Simulation summary

When the Zr2AuC (100) surface in Cmcm, No. 63 (4.9 Å slab) is calculated with PBEsol, the calculated VBM–CBM gap is 0.0 eV.
When Rb3NbSeSTe2 in Cm, No. 8 is calculated with HSE06, the calculated VBM–CBM gap is 2.2 eV.
We ran evGW0@r2SCAN on an atomically thin sheet of BiScTe3 in R3m, No. 160 (number of layers: 1) and found that its calculated VBM–CBM gap is 1.0 eV.
We ran HSE06 on MgAgCu2 in I-4m2, No. 119 and found that its calculated VBM–CBM gap is 0.0 eV.
We ran HSE06 on Y2IrNi in Amm2, No. 38 and found that its calculated VBM–CBM gap is 0.0 eV.
When the IrRh2Al3 (101) surface in P4/mmm, No. 123 (11.3 Å slab) is calculated with HSE12, the calculated VBM–CBM gap is 0.0 eV.
We ran N12 on VSnPtS6 in Cm, No. 8 and found that its calculated VBM–CBM gap is 0.0 eV.
We ran HSE06 on the RbKNaSb (10-10) surface in P-3m1, No. 164 (9.7 Å slab) and found that its calculated VBM–CBM gap is 0.4 eV.
When IrRhCo2Al4 in P4/mmm, No. 123 is calculated with PBEsol+DMFT, the calculated VBM–CBM gap is 0.0 eV.
We ran sX-LDA on IrRhAl2 in Fm-3m, No. 225 and found that its calculated VBM–CBM gap is 0.0 eV.
We ran HSE06 on a (11-20) slab of MgScIr2Ga2 (thickness of about 9 Å, with substitution of the outermost Ga by Al) and found that its calculated VBM–CBM gap is 0.0 eV.
When the La2Rh2Bi (100) surface in P4/mbm, No. 127 (7.7 Å slab) is calculated with PBEsol, the calculated VBM–CBM gap is 0.0 eV.